DFT results

Ca5O6Zn (P2/m, monoclinic) was studied in PBE, where its theoretical energy band gap equals 3.11 eV.